Within r2SCAN+rVV10, triclinic Cu(C<sub>3</sub>H<sub>4</sub>O<sub>3</sub>N)<sub>2</sub>·2H<sub>2</sub>O (space group P-1, #2) is found to have a nearest neighbours (H–O) of 0.98 Å, a nearest neighbours (H–C) of 1.09 Å, a nearest neighbours (C–O) of 1.23 Å, a nearest neighbours (N–C) of 1.29 Å and a nearest neighbours (Cu–O) of 1.94 Å.
monoclinic F<sub>6</sub>LuV (space group C2/m, #12) was studied in r2SCAN+U, where its nearest neighbours (V–F) equals 1.94 Å and its nearest neighbours (Lu–F) equals 2.13 Å.